Simulation summary

## La6Ni2Au (Immm)
r2SCAN results
first-neighbor distance r(Ni–Ni): 2.66 Å
minimum La–Ni interatomic distance: 2.73 Å
minimum La–Au interatomic distance: 3.05 Å

## Sc8Fe2Pd (C2/m)
r2SCAN results
minimum Sc–Pd interatomic distance: 2.63 Å
minimum Sc–Fe interatomic distance: 2.64 Å

## Mg2Ag7Sn2 (C2/m)
r2SCAN results
first-neighbor distance r(Ag–Ag): 2.77 Å
minimum Ag–Sn interatomic distance: 2.79 Å
minimum Mg–Ag interatomic distance: 2.87 Å

## TiPdAs (P-62m)
r2SCAN results
minimum Pd–As interatomic distance: 2.46 Å
minimum Ti–As interatomic distance: 2.69 Å

## Ca2Ni3RhGe4 (P-4m2)
r2SCAN results
minimum Ni–Ge interatomic distance: 2.37 Å
minimum Rh–Ge interatomic distance: 2.44 Å
minimum Ca–Ni interatomic distance: 3.08 Å

## Sr2Ir3Sb4 (Fmmm)
r2SCAN results
minimum Ir–Sb interatomic distance: 2.63 Å
minimum Sr–Sb interatomic distance: 3.44 Å

## MgTi2Pd9 (P4/mmm)
r2SCAN results
minimum Ti–Pd interatomic distance: 2.67 Å
first-neighbor distance r(Pd–Pd): 2.73 Å
minimum Mg–Pd interatomic distance: 2.77 Å

## Sc2TiB6 (P6/mmm)
r2SCAN results
first-neighbor distance r(B–B): 1.76 Å
minimum Ti–B interatomic distance: 2.46 Å
minimum Sc–B interatomic distance: 2.49 Å

## Li4UTi3S8 (R-3m)
r2SCAN results
minimum Ti–S interatomic distance: 2.52 Å
minimum Li–S interatomic distance: 2.54 Å
minimum U–S interatomic distance: 2.65 Å

## Zr5Mn4Ir (P4/mmm)
r2SCAN results
minimum Zr–Ir interatomic distance: 2.84 Å
minimum Zr–Mn interatomic distance: 2.93 Å

## TaNb14Pd (Cmmm)
r2SCAN results
first-neighbor distance r(Nb–Nb): 2.79 Å
minimum Ta–Nb interatomic distance: 2.80 Å
minimum Nb–Pd interatomic distance: 2.83 Å

## Y3Fe2Ga9 (Immm)
r2SCAN results
minimum Fe–Ga interatomic distance: 2.51 Å
first-neighbor distance r(Ga–Ga): 2.53 Å
minimum Y–Fe interatomic distance: 3.00 Å
minimum Y–Ga interatomic distance: 3.03 Å

## BaPd9Ge2 (I4_1/amd)
r2SCAN results
minimum Pd–Ge interatomic distance: 2.57 Å
minimum Ba–Pd interatomic distance: 3.36 Å

## Zr3Cu4Ge4 (Immm)
r2SCAN results
minimum Cu–Ge interatomic distance: 2.38 Å
minimum Zr–Ge interatomic distance: 2.80 Å
minimum Zr–Cu interatomic distance: 2.90 Å

## Mg8IrPd2 (Immm)
r2SCAN results
minimum Mg–Pd interatomic distance: 2.76 Å
minimum Mg–Ir interatomic distance: 2.79 Å

## pyrochlore neodymium iridate
r2SCAN results
minimum Ir–O interatomic distance: 2.02 Å
minimum Nd–O interatomic distance: 2.25 Å